compound; space group; theory; result
rhombohedral La4PdCu2Si3HCl; R3m; r2SCAN; V/N 21 A^3/atom
CaHf15C8N8; Pm; LDA; "crystallographic density Dx 12.99 g/cm^3; energy relative to the most stable decomposition products 15 meV atom⁻¹; density of states at the Fermi level 0.17 per eV per atom"
orthorhombic Ba2BiAlS5(010) surface; Pnma; r²SCAN+rVV10; γ_surf 0.6 J/m2
monoclinic ordered Cs0.5Rb0.5Zn4SbTe3O16; P2; r2SCAN; "modulus of rigidity 39 GPa; Young's modulus 105 GPa"
tetragonal CeTh3Fe4Si4; P4mm; r2SCAN; "crystallographic density Dx 8.48 g/cm^3; energy relative to the most stable decomposition products 8 meV atom⁻¹; cohesive energy per atom 5.43 eV per atom; density of states at the Fermi level 0.35 per eV per atom"
Ni2SiP3; R-3; LDA; K0 165 GPa
ZnBeS2; Pna21; r2SCAN; theoretical energy gap 4.0 eV
orthorhombic Ru2RhGe3; P2_12_12_1; r2SCAN; average vacancy-set energy 0.84 eV
MnPd4In; P21/m; r2SCAN; "modulus of rigidity 45 GPa; Young's modulus 124 GPa"
cubic Sc2RuAl(110) surface; Fm-3m; r2SCAN; γ_surf 1.6 J/m2
monoclinic Li23CuHf12O36; C2; r2SCAN; "STH binding energy 1.07 eV; hole polaron level depth (ε_pol − E_VBM) 2.09 eV"
CaNiN; P42/mmc; r2SCAN; formation energy -0.8 eV per atom